amorphous InGaZnO4 of low density (4.75 g/cm³), O atom (bonded to 2 In and 1 Zn at 1.94 to 2.11 Å), defect-free, quenched sample 6
functional: r²SCAN with semicore states
remark: such values missed their lab check; a learned potential made the glass
¹⁷O C_Q: 5.59 MHz